compound, space group, case, functional, remark, specific surface energy [J m-2]
ScNiC2, P4/nmm, "(100) face, 10.0 Å film", HSE06, doubtful: it includes the strain energy of another functional's geometry, 2.12